B3LYP-D4/C-PCM gives the fourth intermediate in the aqueous cleavage of the Si-N bond of SiF3-NHSiH3 (a cluster model of silicon nitride) by NH2O⁻ (3 further explicit waters, etchant at 1 mol/L, associative path; at this point: adduct) a Si–N distance to the leaving group of 1.838 angstrom.
r2SCAN predicts that Gd-substituted m-phase Hf0.5Zr0.5O2 (P21/c) with a Gd cation fraction of 12.5% and a compensating O-vacancy fraction of 3.12% (clamped to the polar phase's (001) plane at -2% biaxial strain, in its own lowest orientation, one quasi-random Hf14Zr14Gd4O62 cell) (remark: not checked against measurements) has a mean static dielectric constant at fixed strain of 18.0, a strain-clamped static relative permittivity normal to the film, longest cell axis out of plane and unique twofold axis in plane of 16.0, a ⟨ε∞⟩ of 4.61, a smallest principal value of εr^S (static) of 15.7, an intermediate principal static dielectric constant at constant strain of 18.7 and an ε_max^S (static, largest principal value) of 19.6.